DFT results

Calculations on a (11$\bar{2}$0) slab of BaMgZn$_4$ (space group P6/mmm, hexagonal) with r²SCAN yield a work function Φ of 3.44 eV.

With r²SCAN+rVV10, we obtain for Be$_3$SiAs$_2$Te$_2$ (space group P$\bar{4}$m2, tetragonal) a volume per atom of 20.5 Å³/atom.

With r²SCAN, we obtain for Li$_3$Rh$_4$As (space group R$\bar{3}$m, rhombohedral) an electron-phonon resistivity at 300 K of 14.1 μΩ cm.

With r²SCAN+U, we obtain for CsVO2 (space group I-42d) a ΔH$_f$ of -2.13 eV atom⁻¹.

With r²SCAN, we obtain for Sr$_2$SnO$_4$ (space group Cmce, orthorhombic) a volume per atom of 14.9 Å³/atom.

With r²SCAN+rVV10, we obtain for LiBe2GaSe4 (space group Pc) a total magnetic moment per atom of 0.00 μ_B/atom.

Calculations on Lu$_3$BiMo$_2$O$_{12}$ (space group P2/c, monoclinic) with r²SCAN+U yield a total magnetic moment per atom of 0.00 μ_B/atom.

With PET-MAD corrected by r²SCAN+rVV10, by classical dynamics, we obtain for Ca$_2$HgAsP (space group Cmc2$_1$, orthorhombic) (temperature: 800) a mean linear thermal expansion coefficient from 300 to 800 K by molecular dynamics with a DFT-corrected potential of 18.2 ppm/°C.

With r²SCAN, we obtain for MnGa$_2$Sn (space group P2$_1$/c, monoclinic) a total magnetic moment per atom of 0.00 μ_B/atom.

Calculations on BeGeF$_6$ (space group R$\bar{3}$, rhombohedral) with r²SCAN yield a K$_0$ of 62 GPa.

With r²SCAN, we obtain for V$_3$GaC$_2$ (space group P6$_3$/mmc, hexagonal) a current spin polarization (I$_{maj}$ − I$_{min}$)/(I$_{maj}$ + I$_{min}$) of 0.00 %, a min. plasma freq. over all directions of 1.97 eV, a largest plasma energy ħω_p along any direction of 4.13 eV, a ρ$_{0λ}$ of 13.5 10⁻¹⁶ Ω m², a best-axis ρλ product of 10.4 10⁻¹⁶ Ω m² and a highest ρλ among the transport axes of 33.5 10⁻¹⁶ Ω m².

Calculations on NaPa$_3$O$_8$ (space group Pm$\bar{3}$m, cubic) (temperature: 300) with Boltzmann equation in r²SCAN yield a κ$_l$,avg at T = 300 K (r²SCAN) of 7.9 W/m-K, a lattice thermal conductivity along the least conductive direction at 300 K (BTE, r2SCAN) of 7.91 W/m-K, a lattice thermal conductivity anisotropy ratio κ$_{max}$/κ$_{min}$ at 300 K (BTE, r2SCAN) of 1.00, a mean relative phonon linewidth at 300 K (BTE, r2SCAN) of 2.90 % and a r2SCAN BTE coherent share of κ$_{lat}$ at 300 K of 9.31 %.

Calculations on Mo$_5$C$_2$ (space group C2/c, monoclinic) with r²SCAN yield a volume per atom of 12.9 Å³/atom.

With r²SCAN, we obtain for PaNbO$_5$ (space group C2/m, monoclinic) an elastic shear modulus of 51 GPa and a Young's modulus E of 138 GPa.

With r²SCAN+rVV10, we obtain for In$_4$Te$_7$Se$_3$ (space group P2/m, monoclinic) a volume per atom of 32.7 Å³/atom.

Calculations on MgIn$_2$Se$_2$I$_2$ (space group R$\bar{3}$m, rhombohedral) with r²SCAN+rVV10 yield a ΔH$_f$ of -0.89 eV atom⁻¹.

Calculations on TiWN$_3$ (space group Imm2, orthorhombic) with r²SCAN yield a ΔH$_f$ of -0.97 eV atom⁻¹.

Calculations on Suzuki phase Li$_6$MgBr$_8$ with r²SCAN, Reuss's bound at 300 K yield a Reuss bulk modulus K$_R$ at 300 K (r2SCAN) of 20.2 GPa.

Calculations on Th3Sb4 (space group I-43d) with r²SCAN yield an elastic shear modulus of 45 GPa and a Young's modulus E of 113 GPa.

With AMSET without the carriers' screening of phonons (r²SCAN's bands fitted to HSE06's, with spin-orbit coupling), we obtain for AgZn$_2$GaTe$_4$ (space group I$\bar{4}$2m, tetragonal) (temperature: 900, bands: hse06, carriers: electrons, doping: 19) a POP share of the total electron scattering rate at 900 K (pure crystal) of 89 %, a 1/τ$_{POP}$ (electrons, pure crystal, 900 K) of 57.6 per ps, an AMSET n-type conductivity at 900 K for n = 10¹⁹ cm⁻³ of 182 S/cm and a S (AMSET, n$_e$ = 10¹⁹ cm⁻³, T = 900 K) of -187 μV K⁻¹.

With r²SCAN+rVV10, we obtain for a (112) slab of BiAuTe (space group C2/c, monoclinic) a surface energy σ of 0.52 J/m2.

With r²SCAN, we obtain for a (10$\bar{1}$0) slab of Mo$_2$P (space group P$\bar{6}$2m, hexagonal) a work function Φ of 4.46 eV.

With Boltzmann equation in r²SCAN, we obtain for Cu$_2$Ga$_4$Te$_7$ (space group C2, monoclinic) (temperature: 300) a directionally averaged lattice thermal conductivity κ$_L$ at 300 K from the r2SCAN phonon BTE of 5.94 W/m-K, a lattice thermal conductivity along the least conductive direction at 300 K (BTE, r2SCAN) of 5.43 W/m-K, a lattice thermal conductivity anisotropy ratio κ$_{max}$/κ$_{min}$ at 300 K (BTE, r2SCAN) of 1.22, a mean relative phonon linewidth at 300 K (BTE, r2SCAN) of 1.00 % and a r2SCAN BTE coherent share of κ$_{lat}$ at 300 K of 1.32 %.

With r²SCAN+U, we obtain for Hg2Ni3TeO8 (space group P4332) (remark: the magnetic order is undecided) a maximum on-site magnetic moment of 1.68 μ_B, a magnetization of 0.13 T and an energetic preference for ferromagnetism over the lowest-lying alternative ordering of -2 meV per magnetic atom.